First-principles data

- CH4N2Se (space group P-421m), +3% biaxial strain in the (001) plane, other dimensions held: HSE06+D3 calculated bandgap 4.5 eV
- InBN2 (space group P3m1): evGW0@r²SCAN calculated bandgap 1.9 eV